Computed values

tetragonal Pd5MgP [P4/mmm, No. 123] / PET-OMat-S (machine-learned potential) / energy of formation -0.60 eV/atom